Rb2NaScI6 (Fm-3m) / r2SCAN+rVV10 / volume 41 Å³ per atom
Fr₃MoCl₆ (P3̄1c) / r2SCAN+U+rVV10 / magnetisation 0.085 T
WCoP (P-62m) / r2SCAN / field gradient Vzz (W) -22.6 ×10²¹ V/m² / field gradient's asymmetry (W) 0.13 / field gradient Vzz (Co) -1.16 ×10²¹ V/m² / field gradient's asymmetry (Co) 0.98 / quadrupole coupling size (Co) 11.8 MHz / highest NQR line (Co) 2.27 MHz
Ca₅Co₂N₆ (C2/c) / r2SCAN / electrons per atom (filled shells, Co 3d) 7.1 / band centre from the valence band top (filled shells, Co 3d) -4.14 eV / electrons per atom (filled shells, N 2p) 4.5 / band centre from the valence band top (filled shells, N 2p) -2.73 eV
C9H10Br3NO (P-1) / r2SCAN+rVV10 / distance to the next valence band 0.13 eV
RbKTe5 (Cm) / r2SCAN+rVV10 shifted to the HSE06 gap / refractive index at 589 nm (at 42° from a) 2.01 / refractive index at 589 nm (along b) 4.86 / refractive index at 589 nm (at 15° from c) 5.05
Y₂Co₃Si (P6₃/mmc) / r2SCAN / colour CIELAB (L*) 80 / colour CIELAB (a*) 1 / colour CIELAB (b*) 3 / colour CIELAB (C*) 4
Y₃RhAl₃Sn₂ (P6̄2m) / r2SCAN / interband ε2 (3 eV) 16 / interband ε2 (5 eV) 8.5